hexagonal La<sub>2</sub>O<sub>3</sub> (P-3m1, trigonal), (01-11) slab
functional: band alignment (HSE06, as a correction to r2SCAN)
conduction-band discontinuity ΔE<sub>C</sub> with respect to GaN (HSE06 hybrid functional): 2.56 eV
hole barrier height Φ<sub>h</sub> from GaN (HSE06): -0.48 eV
limiting band-offset barrier for carriers from GaN at the most stable face (HSE06): -0.48 eV

orthorhombic Hf<sub>3</sub>AlC (Cmcm, orthorhombic), (001) slab
functional: r2SCAN
surface energy: 2.14 J m-2

hexagonal HfMn<sub>6</sub>Ga<sub>2</sub>Sn<sub>4</sub> (P6/mmm, hexagonal)
functional: r2SCAN
net magnetic moment μ: 1.57 Bohr magnetons per atom

rhombohedral Ta<sub>3</sub>C<sub>2</sub> (R-3m, rhombohedral)
functional: r2SCAN
net magnetic moment μ: 0.00 Bohr magnetons per atom